Simulation summary

compound; space group; method; plasma frequency [eV]; r.m.s. Fermi speed [×10⁵ m/s]; product of resistivity and mean free path [×10⁻¹⁶ Ω m²]; ω_p,min [eV]; max. plasma freq. [eV]; ρ_0λ along the best axis [×10⁻¹⁶ Ω m²]
ScPt2Zn; Pmmn, No. 59; DFT (r2SCAN); 5.74; 7.33; 11.5; 4.54; 6.85; 8.47
YZr2Ir2In3; Amm2; DFT (r2SCAN); 3.50; 4.09; 18.0; 2.64; 4.47; 12.4
Cr2ZrSe4; C2/m, No. 12; DFT (r2SCAN); 2.47; 3.85; 33.2; 1.18; 3.25; 20.1
ordered Zr0.5Ti0.5Ni; Amm2, No. 38; DFT (r2SCAN); 3.26; 3.37; 16.6; 2.96; 3.78; 12.6
Pr3Au6Sn5; Pmmn; DFT (r2SCAN); 3.31; 5.21; 25.0; 2.37; 4.29; 16.0
ScZr2Au; P4mm, No. 99; DFT (r2SCAN); 3.02; 3.31; 19.5; 2.75; 3.14; 18.5
Ta2NiPt; P4mm, No. 99; DFT (r2SCAN); 4.71; 5.53; 12.6; 3.65; 5.16; 10.5
TmNi2Al3; P6/mmm; DFT (r2SCAN); 4.07; 5.17; 17.1; 3.64; 4.82; 13.7
MoPt6Ga; P4/mmm, No. 123; DFT (r2SCAN); 3.28; 3.40; 17.9; 2.46; 3.62; 15.4
LaNi3Ga2; P6/mmm, No. 191; DFT (r2SCAN); 4.89; 5.17; 11.5; 3.49; 6.89; 6.72
Sc3Ni3Si; C2/m, No. 12; DFT (r2SCAN); 2.95; 2.77; 16.8; 1.78; 4.14; 8.64
HfCrFe; Imma; DFT (r2SCAN); 3.61; 3.35; 13.7; 3.37; 3.77; 12.4
CrRh3; P6_3/mmc, No. 194; DFT (r2SCAN); 4.57; 3.27; 8.52; 3.85; 4.89; 7.64
Mg4Ru5P2; Pbam, No. 55; DFT (r2SCAN); 3.63; 3.94; 16.2; 2.26; 4.56; 10.5
CuAg2Ga8; Immm, No. 71; DFT (r2SCAN); 6.62; 10.2; 12.1; 4.99; 7.67; 9.52
LaCu2Ge2; I4/mmm, No. 139; DFT (r2SCAN); 4.99; 7.72; 15.6; 4.90; 5.17; 13.4